Calculated properties

We ran r2SCAN+rVV10 with HSE06 band edges on the GaSb(110)/SrSiO3(100) interface and found that its valence band step from SrSiO3 to GaSb is 4.15 eV and its conduction band step from SrSiO3 to GaSb is -1.69 eV. When NiSi on InP(110) is calculated with r2SCAN, the interfacial energy γ is 0.96 J/m². We ran r2SCAN+rVV10 with HSE06 band edges on the Ir(100)/ZrS3 monolayer contact (remark: the sheet didn't stay whole; this method failed a lab check: a barrier's change between two contacts, against spectra) and found that its φBn is 0.306 eV and its φBp is 1.718 eV. When the amorphous Si0.6Al0.4O1.1N0.47/4H-SiC interface is calculated with r2SCAN with hybrid band edges (remark: a learned potential made the glass; this method failed a lab check: barrier for electrons), the conduction band step from 4H-SiC to Si0.6Al0.4O1.1N0.47 is 1.718 eV. We ran r2SCAN+rVV10 on a CaS(100)/In2S3(001) junction and found that its work of separation (WoS) is 0.87 J/m², its d_min (film–substrate) is 2.68 Å and its potential step due to the interface dipole is -1.28 eV. We ran a dielectric-dependent hybrid+SOC on the junction between KTaO3 and BiAlxSc1−xO3 (x = 0.25) on KTaO3(001) and found that its valence band step from BiAl0.25Sc0.75O3 to KTaO3 is -1.000 eV, its calculated bandgap of KTaO3 is 3.775 eV and its calculated bandgap of BiAl0.25Sc0.75O3 is 3.260 eV. We ran r2SCAN+rVV10 with HSE06 band edges on I41/amd TiO2(112) on P-43m Cu3VS4(100) and found that its valence band step from Cu3VS4 to TiO2 is -2.61 eV and its conduction band step from Cu3VS4 to TiO2 is -1.02 eV. When I41/amd ZrSiO4(110) on P42/mnm RuO2(100) is calculated with r2SCAN+rVV10 (remark: an idealized interface; this method failed its lab check), the inverse interface capacitance 1/Ci (ions relaxed) is 0.5 m²/F and the relaxed-ion EOT penalty is 0.2 Å. When P63/mmc Ta2AlC(0001) on P63/m AcCl3(10-10) is calculated with r2SCAN+rVV10 (remark: this method failed a lab check: work of separation), the work of separation (WoS) is 0.93 J/m². When a film of ZrIr3 on AlSb(001) is calculated with r2SCAN with HSE06 band edges (remark: this method failed its lab check), the φBn is 0.89 eV and the φBp is 0.68 eV. When a film of ScH2 on GaN(000-1) is calculated with r2SCAN with HSE06 band edges (remark: this method failed its lab check), the φBn is -0.98 eV and the φBp is 4.13 eV. When P-3m1 SrMg2As2(0001) on R3m MoS2(0001) is calculated with r2SCAN+rVV10, the work of separation (WoS) is 0.50 J/m², the d_min (film–substrate) is 2.74 Å and the potential step due to the interface dipole is -1.08 eV. When the Ba2PbO4(001)/KPrS2(10-14) interface is calculated with r2SCAN+rVV10 with HSE06 band edges (remark: 4f levels left out), the valence band step from KPrS2 to Ba2PbO4 is -1.33 eV and the conduction band step from KPrS2 to Ba2PbO4 is -1.99 eV. We ran r2SCAN+rVV10 on a tetragonal HfO2(101)/MoTe2 monolayer junction (remark: this method missed its lab check) and found that its bulk static dielectric constant of the film material along the film normal is 66.3 and its bulk-crystal electronic permittivity of the film material in the film's out-of-plane direction is 4.78. We ran HSE06+SOC on Al0.75Ga0.25Sb/In0.8125Al0.1875As0.9375Sb0.0625 on InAs(001) and found that its conduction band step from Al0.75Ga0.25Sb to In0.8125Al0.1875As0.9375Sb0.0625 is -1.117 eV, its valence band step from In0.8125Al0.1875As0.9375Sb0.0625 to Al0.75Ga0.25Sb is 0.354 eV, its calculated bandgap of Al0.75Ga0.25Sb is 1.313 eV and its calculated bandgap of In0.8125Al0.1875As0.9375Sb0.0625 is 0.550 eV. When the BaSbSe2F bilayer is calculated with r2SCAN+rVV10 (remark: this method failed a lab check: normal stiffness), the kn is 37.9 GPa/nm.